Calculated properties

ordered Ge0.875Si0.125 in No. 156, +0.5% biaxial strain parallel to (0001) by PBE → unit-cell edge length a 4.064 Å, c-axis lattice parameter 13.23 Å, crystallographic density D_x 4.708 g/cc, mean distance to the closest neighbouring atom 2.472 Å, distance from germanium to the closest atom in its first coordination shell 2.426 Å, distance from Ge to its farthest first-shell neighbor 2.517 Å
Ho2Co5B4 in C2/m by PBE → unit-cell edge length a 9.738 Å, lattice parameter b 5.008 Å, c-axis lattice parameter 6.738 Å, β angle of the conventional unit cell 129.0 degrees
Sn2GeSiO8 in No. 10, -1% biaxial strain parallel to (001) by PBEsol → unit-cell edge length a 4.499 Å, lattice parameter b 2.979 Å, c-axis lattice parameter 9.215 Å, crystallographic density D_x 6.268 g/cc, mean distance to the closest neighbouring atom 1.879 Å, distance from germanium to the closest atom in its first coordination shell 1.891 Å
ordered WS1.5Se0.5 in No. 156 by PBE+D3(BJ) → unit-cell edge length a 3.184 Å, c-axis lattice parameter 24.58 Å, crystallographic density D_x 8.352 g/cc, mean distance to the closest neighbouring atom 2.430 Å
NbWMo2Se8 in No. 156, -2% biaxial strain parallel to (0001) by PBE+D3(BJ) → unit-cell edge length a 3.247 Å, c-axis lattice parameter 25.56 Å, crystallographic density D_x 7.828 g/cc, mean distance to the closest neighbouring atom 2.534 Å, distance from tungsten to the closest atom in its first coordination shell 2.530 Å, distance from W to its farthest first-shell neighbor 2.530 Å
WNbP2Br2 in No. 187, -1.6% biaxial strain parallel to (0001) by rev-vdW-DF2 → unit-cell edge length a 3.216 Å, c-axis lattice parameter 12.68 Å, crystallographic density D_x 7.290 g/cc, mean distance to the closest neighbouring atom 2.557 Å, distance from bromine to the closest atom in its first coordination shell 2.651 Å, distance from Br to its farthest first-shell neighbor 2.651 Å
MnFePdNi5 in P4/mmm by PBEsol → unit-cell edge length a 3.578 Å, c-axis lattice parameter 7.083 Å, crystallographic density D_x 9.352 g/cc, mean distance to the closest neighbouring atom 2.497 Å, distance from manganese to the closest atom in its first coordination shell 2.486 Å, distance from Mn to its farthest first-shell neighbor 2.530 Å
MgCd2ZnSe4 in I-4, -2.4% biaxial strain in the (001) plane by PBE → unit-cell edge length a 5.887 Å, c-axis lattice parameter 12.41 Å, crystallographic density D_x 4.867 g/cc, mean distance to the closest neighbouring atom 2.540 Å, distance from magnesium to the closest atom in its first coordination shell 2.577 Å, distance from Mg to its farthest first-shell neighbor 2.577 Å
ordered Sn0.75Si1.25C in No. 156 by PBEsol → unit-cell edge length a 3.307 Å, c-axis lattice parameter 20.27 Å, crystallographic density D_x 4.712 g/cc, mean distance to the closest neighbouring atom 2.054 Å
TaWCN in No. 25, -1.5% [001] uniaxial strain by PBE → unit-cell edge length a 2.876 Å, lattice parameter b 2.969 Å, c-axis lattice parameter 5.022 Å, crystallographic density D_x 15.13 g/cc, mean distance to the closest neighbouring atom 2.196 Å, distance from tantalum to the closest atom in its first coordination shell 2.230 Å
CrOsO6 in No. 127 by r2SCAN → unit-cell edge length a 5.091 Å, c-axis lattice parameter 7.337 Å, crystallographic density D_x 5.907 g/cc, mean distance to the closest neighbouring atom 1.829 Å
TbCrB2 in No. 74 by PBE → unit-cell edge length a 4.036 Å, lattice parameter b 5.253 Å, c-axis lattice parameter 10.14 Å
KI in No. 194 by PBE → unit-cell edge length a 4.974 Å, c-axis lattice parameter 8.686 Å, crystallographic density D_x 2.963 g/cc, mean distance to the closest neighbouring atom 3.600 Å, distance from iodine to the closest atom in its first coordination shell 3.600 Å, distance from I to its farthest first-shell neighbor 3.600 Å; vs lab value: KI (cubic, Fm-3m): density = 3.13 g/cm³ (specific gravity)
Hf3ZrS3Se5 in No. 156 by PBE+D3(BJ) → unit-cell edge length a 3.679 Å, c-axis lattice parameter 23.80 Å, crystallographic density D_x 6.653 g/cc, mean distance to the closest neighbouring atom 2.608 Å
Hf6TaNbC8 in C2/m, -4.5% biaxial strain in the (001) plane by r2SCAN → unit-cell edge length a 20.35 Å, lattice parameter b 3.099 Å, c-axis lattice parameter 5.753 Å, crystallographic density D_x 13.23 g/cc, mean distance to the closest neighbouring atom 2.220 Å, distance from hafnium to the closest atom in its first coordination shell 2.231 Å
YCoGe2O7 in Cmme by PBE+U → unit-cell edge length a 7.867 Å, lattice parameter b 13.34 Å, c-axis lattice parameter 4.766 Å